At the r2SCAN+D3(BJ) level, PAt₃ (space group R3̄) (+1.5% biaxial strain in the (0001) plane) shows a computed band gap of 1.7 eV.

According to optB86b-vdW, NiSe₂ (space group Pbca) has a computed band gap of 0.0 eV.

At the DFT (LDA) level, ScInO₃ (space group P6₃/mmc) shows a computed band gap of 2.4 eV.

At the rMS-RPBEl level, V₁₁Mo (space group Immm) shows a computed band gap of 0.0 eV.